First-principles data

Compound; Case; Functional; Perpendicular kinetic energy E⊥ of Mo at 13.67 fs [eV]; Perpendicular kinetic energy E⊥ of Mo at 25.2 fs [eV]; Perpendicular kinetic energy E⊥ of Mo at 40.13 fs [eV]; Perpendicular kinetic energy E⊥ of Mo at 53.23 fs [eV]; Perpendicular kinetic energy E⊥ of Mo at 70.12 fs [eV]; Perpendicular kinetic energy E⊥ of Mo at 89.11 fs [eV]
adsorbate-free Mo(211); recoil ejection of Mo from the surface, Mo given 9.333 eV along the outward surface normal, 12 Mo-Mo bonds to the rest of the surface, Δz = 1.05 Å below the highest atom, 0.97 nm² cell, 0 K, single run; r2SCAN molecular dynamics; 8.08; 6.91; 6.07; 5.49; 4.48; 3.41